Simulation summary

crystal	symmetry	case	theory	remark	result
low-cristobalite SiO2(101) (single-silanol coverage: 4.9 nm⁻²)	-	band of the bend of OH bonded to Hf and Zr (mixed with the Zr-O stretch of OH bonded to Hf and Zr; the 3rd highest in wavenumber of 3 such; one mode per cell) at the reacting site after the step Zr-O-H* + HfCl4 → Zr-O-HfCl3* + HCl (earlier: ZrCl4 binds at O-H and loses Cl as HCl, then H2O replaces the grafted group's Cl with OH, releasing HCl (three times)), 1.6 nm² supercell	GGA-PBEsol	such values missed their lab check in r2SCAN+rVV10; the product may have lower forms	harmonic frequency 458 cm^-1
β-Si3N4(0001) surface terminated with 6.0 NH2 and 6.0 NH per nm²	-	band of the Si-N stretch of NH2 bonded to Si (3 modes per cell) at the reacting site before the step N-H* + HfCp(NMe2)3 → N-Hf(C5H5)(NMe2)2* + HNMe2, 1.5 nm² supercell	r2SCAN+rVV10	such values missed their lab check in r2SCAN+rVV10	harmonic freq. (intensity-weighted avg.) 835 cm^-1; ν̃_harm with H replaced by ²H 794 cm^-1
Mo(110) with no preadsorbed species	-	loss peak (mostly the symmetric stretch of H bonded to Mo and Si) in the infrared difference spectrum (after less before, reacting groups only, field normal to the surface, 20 cm-1 line width) of the step Cl* + SiH3* → SiH3Cl (earlier: SiH3Cl dissociates at its bond to Cl), 1.1 nm² supercell	r2SCAN+rVV10	such values missed their lab check in r2SCAN+rVV10; the product may have lower forms	harmonic frequency 1527 cm^-1
Ir(111) with no preadsorbed species	-	band of the C-C stretch of CH3 bonded to C (2 modes per cell) at the reacting site after the step ZnEt* → Zn* + Et* (earlier: ZnEt2 dissociates at its bond to Et), 1.0 nm² supercell	GGA-PBEsol	such values missed their lab check in r2SCAN+rVV10; the product may have lower forms	harmonic freq. (intensity-weighted avg.) 1023 cm^-1
(-111) facet of monoclinic ZrO2 hydroxylated to 4.5 bridging OH sites per nm²	-	band of the bend of OH bonded to Hf and Zr (the higher in wavenumber of 2 such; one mode per cell) at the reacting site after the step O-H* + HfCl4 → O-HfCl3* + HCl, 1.3 nm² supercell	r2SCAN+rVV10	such values missed their lab check in r2SCAN+rVV10; the product may have lower forms	harmonic frequency 769 cm^-1
Rh(111) with no preadsorbed species	-	band of the antisymmetric Rh-O stretch of O bonded to three Rh (4 modes per cell) at the reacting site after the step O2 → O* + O* (O2 dissociates at its O-O bond), 1.0 nm² supercell	r2SCAN+rVV10	such values missed their lab check in r2SCAN+rVV10; the product may have lower forms	harmonic freq. (intensity-weighted avg.) 395 cm^-1
monoclinic HfO2	P21/c, #14	tantalum-silicon pair (Ta_Hf–Si_Hf), charge 0, C1 symmetry, local vibrational mode: the 2nd highest of 2, mainly a stretch of O-Si	r²SCAN	its lab check passed, but had no case like this; may lie within the host's longitudinal optical band	harmonic vibrational frequency 842 cm^-1; ω_harm (defect ²⁸Si → ³⁰Si) 836 cm^-1
amorphous InGaZnO4 surface with 6.9 OH groups per nm²	-	band of the scissor of SiH2 bonded to two O (mixed with the bend of OH bonded to Ga and In; one mode per cell) at the reacting site after the step O-SiH2(NEt2)* + H2O → O-SiH2(OH)* + HNEt2 (earlier: SiH2(NEt2)2 binds at O-H and loses NEt2 as HNEt2), 1.2 nm² supercell	r2SCAN+rVV10	such values missed their lab check in r2SCAN+rVV10; one small patch, and a learned potential made the glass; the product may have lower forms	harmonic frequency 1031 cm^-1; ν̃_harm with H replaced by ²H 753 cm^-1